Calculated properties

When Mn4CoNi3Te4 [#215] is calculated with DFT-PBE, the ρ is 7.51 g/cc, the cohesive energy per atom is 3.80 eV/atom and the N(EF) is 0.22 per eV per atom.

We ran DFT-HSE06 on RuBa2H6 [#225] and found that its computed band gap is 3.2 eV.

We ran r²SCAN+rVV10 on SiCCl2F6 [#4] and found that its net spin moment is 0.0 μB/atom.

We ran r²SCAN+rVV10 on GeNBr [Pca21] and found that its ρ is 4.40 g/cc, its formation energy with respect to competing phases is 0 meV atom⁻¹ and its cohesive energy per atom is 3.86 eV/atom.

When Mg2NaPBr2 [#164] is calculated with r²SCAN+rVV10, the atomic volume is 22 A^3/atom.

When AgFeC2O6 [#148] is calculated with DFT-r2SCAN, the maximum local magnetic moment is 3.93 μ_B, the magnetization is 0.00 T and the energy gain of the FM state over the most stable alternative spin configuration is -29 meV per magnetic atom.

When NaCl-type lithium bromide (NM calculation) is calculated with DFT-r2SCAN, the modulus of elasticity in shear is 19 GPa and the elastic modulus (E) is 45 GPa. Measurements on LiBr (NaCl structure, Fm-3m) find a shear modulus of 15.02 GPa (polycrystal, 298 K, Voigt-Reuss-Hill average of single-crystal constants, from single-crystal elastic constants) and a Young's modulus of 37.67 GPa (polycrystal, 298 K, Voigt-Reuss-Hill average of single-crystal constants, from single-crystal elastic constants).

When VCrO5 [#85] is calculated with r²SCAN+U, the maximum local magnetic moment is 0.78 μ_B, the magnetization is 0.00 T and the energy gain of the FM state over the most stable alternative spin configuration is -8 meV per magnetic atom.

When U9N8 [#12] is calculated with DFT-r2SCAN, the atomic volume is 15 A^3/atom.

When Be7Sc6Si5 [#189] is calculated with DFT-PBE, the formation enthalpy is -0.5 eV/atom.

When manganese(II) bromide [#166] is calculated with r²SCAN+rVV10, the formation enthalpy is -1.2 eV/atom. As measured, MnBr2 (P-3m1) has a formation enthalpy of -92 kcal/mol (298 K, from Mn(s) and liquid Br2, evaluated from literature data).

When GaCo2Fe5 [#123] is calculated with DFT-r2SCAN, the ρ is 8.16 g/cc, the formation energy with respect to competing phases is 69 meV atom⁻¹, the cohesive energy per atom is 4.56 eV/atom and the N(EF) is 0.63 per eV per atom.

We ran r²SCAN+rVV10 on AlSiSe [#166] and found that its ρ is 3.17 g/cc and its cohesive energy per atom is 4.33 eV/atom.

When TiOCl [Pmmn] is calculated with r²SCAN linear response, Monte Carlo, the Néel temperature from linear-response theory is 29 K.

We ran DD-r²SCANH with spin-orbit coupling on cesium lithium sulfate [#33] and found that its computed band gap is 10.0 eV.

We ran r²SCAN+U on V3Fe5O12 [#5] and found that its maximum local magnetic moment is 3.89 μ_B, its magnetization is 0.05 T and its energy gain of the FM state over the most stable alternative spin configuration is -194 meV per magnetic atom.

When Cs9Mn2O2F9 [I4/mmm] is calculated with r²SCAN+U, the formation enthalpy is -2.7 eV/atom.

When Na5LiBi2 [P-4m2] is calculated with r²SCAN+rVV10, the net spin moment is 0.0 μB/atom.

When NaY(CO3)2 [I222] is calculated with DFT-r2SCAN, the formation energy with respect to competing phases is 37 meV atom⁻¹.

We ran r²SCAN+rVV10 on calcium-intercalated graphite (CaC6) and found that its computed band gap is 0.0 eV. Experimentally, it has a band gap of 0 eV (a metal, no gap).

We ran DFT-PBE on CrCo2Si [#139] and found that its atomic volume is 11 A^3/atom.

We ran r²SCAN+rVV10 on Ga2ZnNi3Zr2 [#115] and found that its formation enthalpy is -0.5 eV/atom.

When ZrCu2Br6 [#147] is calculated with optB86b-vdW, the computed minimum vertical gap of the isolated monolayer minus its band gap is 0.17 eV, the ionisation energy of a free-standing layer is 5.88 eV, the vacuum-level shift from one side of a freestanding layer to the other is 0.00 eV, the computed ΔEg (free-standing 1L − bulk) is 0.01 eV and the net magnetic moment per unit area of a freestanding monolayer is 0 μB per nm².

When CaBaAsF [#129] is calculated with DFT-HSE06, the computed smallest valence-to-conduction band separation at the same k-point is 2.42 eV.